First-principles data

At the r2SCAN level, Cr₅Ge (Immm) shows a theoretical energy band gap of 0.00 eV. At the r2SCAN level, Ca₂Ti₅O₁₂ (P-1) shows a volumetric mass density of 4.05 g/cc, an energy relative to competing phases of 84 meV atom⁻¹ and a cohesive energy of 6.56 eV atom⁻¹. According to PBEsol, the (01-14) surface of Co2Pd3CuZn6 (P-3m1) has a γ_surf of 1.54 J/m². At the r2SCAN level, TaVB₂C (P3m1) shows a shear modulus μ of 248 GPa and a Young's modulus of 586 GPa.